First-principles data

Calculations on Zn on Si's site next to interstitial Fe in diamond cubic Si (space group Fd-3m) with DFT (r2SCAN) yield a (0/-) defect level above the top of the valence band of 0.49 eV. With DD-RSH-CAM, we obtain for $\mathrm{Va_{F}}$ in barium silver palladium fluoride (BaAg$_2$PdF$_6$) (space group C2/m, #12) (at (0.25, 0.25, 0) on a 4e lattice site) a (+/0) defect level above the top of the valence band of 4.19 eV and a (+/0) defect level below the bottom of the conduction band of 2.15 eV.